Computed values

| Crystal | Space group | Case | Functional | Result |
|---|---|---|---|---|
| BaBiI | #129 | - | r²SCAN | cell volume per atom 39.6 Å³/atom |
| Rb2Na4Zn2O5 | C2/m | - | r²SCAN | magnetic moment 0.00 μ_B/atom |
| LuTe6Y | #38 | - | r²SCAN+rVV10, from the optical spectrum | Drude plasma energy ħω_p 6.01 eV |
| K3NaGe4 | Cmcm | - | HSE06 | theoretical electronic band gap 1.26 eV |
| Pd2Cu2Zn3Sn | R-3m | compare: mixture | RPBE against the same mixture | energy above the competing-phase mixture (RPBE) 48 meV/atom |
| LiBF4 (lithium tetrafluoroborate) | #62 | - | r²SCAN | magnetic moment 0.00 μ_B/atom |
| LiBiO3 | R3c | temperature: 300 | Boltzmann equation in r²SCAN | r²SCAN-calculated mean κph at room temperature 9.86 W/(m K) |
| C2IY2 | #15 | - | r²SCAN | cell volume per atom 20.8 Å³/atom |
| H3NiYb | #221 | wavelength: 633, thickness: 10 | r²SCAN | minimum plasma frequency over polarization directions 3.90 eV; middle principal plasma frequency normalised by the highest 1; energy width ΔE of the transparent range above the lowest plasmon resonance 0.02 eV; reflectivity at 633 nm 22 %; plasmonic FOM (−Re ε/Im ε) at 633 nm 0.00; L* value 61 |
| LiMgF3 | R-3 | - | r²SCAN | density ρ 2.90 g/cc; cohesive energy 4.73 eV atom⁻¹ |
| C4CuSc3 | #71 | wavelength: 633, thickness: 10 | PBE, for the best-conducting or the mean polarisation | lowest plasmon energy (best-conducting or mean polarization) 15.38 eV |
| ZnAl2SiP4 | P2221 | - | r²SCAN+rVV10 | total (electronic + ionic) dielectric constant 10.2 |